Pt2AuZn6 (C2/m); HSE; DOS near E_F (about ±0.4 eV): 0.220 states/eV per atom
Ag3 In3 Mg1 (R-3, rhombohedral); HSE; DOS near E_F (about ±0.4 eV): 0.231 states/eV per atom
Ir1 O6 Po1 Rb1 (P312, trigonal); HSE; formation energy per atom: -0.79 eV atom⁻¹
InSn3 (I4/mmm), Ag substituting for In, 1 in 9; MS-PBEl (remark: doubtful: it includes the strain energy of another functional's geometry); substitutional energy: 0.31 eV
Ca1 Ir1 Ru1 Si2 (I-4m2, tetragonal), neutral Si_Ru, 25 atoms/cell; r²SCAN; DOS near E_F (about ±0.4 eV): 0.387 states/eV per atom
Ge1 Ni1 Zr4 (I422, tetragonal); AM05; DOS near E_F (about ±0.4 eV): 1.135 states/eV per atom
AuAgCuIn (P3m1), (11-20) surface, 6.0 Å film; r²SCAN (remark: doubtful); DOS near E_F (about ±0.2 eV): 0.334 states/eV per atom
BeO (P42/mnm); GGA-PBEsol; onset of the high-absorption region (α ≥ 10/μm): 7.798 eV; reflectivity R(λ = 589 nm): 7.459 %; n at 589 nm: 1.751; 589 nm extinction coefficient: 0.000; n at 193 nm: 1.949; 193 nm extinction coefficient: 0.000 [measured: BeO (hexagonal, P63mc): refractive index = 1.719 (293 K)]